First-principles data

* Lu2 Mo1 O5 (P2/m, No. 10): r2SCAN density ρ 8.66 g/cm3, formation energy with respect to competing phases 42 meV atom⁻¹, cohesive energy of the solid 6.75 eV/atom
* Cd2 In1 Li4 S8 V1 (P2, No. 3): r2SCAN density ρ 3.13 g/cm3, formation energy with respect to competing phases 26 meV atom⁻¹, cohesive energy of the solid 3.53 eV/atom
* Bi1 Cr1 Mg2 (Cmcm, No. 63): r2SCAN+rVV10 density ρ 5.93 g/cm3, formation energy with respect to competing phases 70 meV atom⁻¹, cohesive energy of the solid 2.61 eV/atom, DOS at the Fermi level 0.20 per eV per atom
* MoSbO4 (Pna21): r2SCAN+rVV10 density ρ 5.98 g/cm3, formation energy with respect to competing phases 19 meV atom⁻¹, cohesive energy of the solid 5.21 eV/atom, DOS at the Fermi level 0.23 per eV per atom
* Bi1 Mg1 Ni2 (Amm2, No. 38): r2SCAN+rVV10 density ρ 8.45 g/cm3, formation energy with respect to competing phases 115 meV atom⁻¹, cohesive energy of the solid 3.59 eV/atom, DOS at the Fermi level 0.56 per eV per atom
* Ba2CrMnRu2H12 (Pc): r2SCANh density ρ 4.80 g/cm3, formation energy with respect to competing phases -1 meV atom⁻¹
* Ga2O (P-1): r2SCAN density ρ 5.21 g/cm3, formation energy with respect to competing phases 70 meV atom⁻¹, cohesive energy of the solid 3.95 eV/atom, DOS at the Fermi level 0.07 per eV per atom [measured: Ga2O (phase not stated): density 4.77 g/cm³]
* LaPO4 (I41/a), no spin: r2SCAN+rVV10 density ρ 5.28 g/cm3, cohesive energy of the solid 6.49 eV/atom [measured: LaPO4 (monazite, P21/c): density 5.08 g/cm³ (calculated from cell)]
* As1 S1 Sm1 (Pnma, No. 62): r2SCAN density ρ 6.49 g/cm3, formation energy with respect to competing phases -88 meV atom⁻¹, DOS at the Fermi level 0.01 per eV per atom
* HgReO3 (P4mm): r2SCAN+rVV10 density ρ 9.29 g/cm3, formation energy with respect to competing phases 22 meV atom⁻¹, cohesive energy of the solid 4.86 eV/atom, DOS at the Fermi level 0.19 per eV per atom
* Ga1 Ge1 Mn2 Th1 (I4mm, No. 107): r2SCAN density ρ 8.45 g/cm3, formation energy with respect to competing phases 12 meV atom⁻¹, cohesive energy of the solid 4.35 eV/atom, DOS at the Fermi level 0.49 per eV per atom
* NiGa2O4 (Imma): r2SCAN+U density ρ 6.16 g/cm3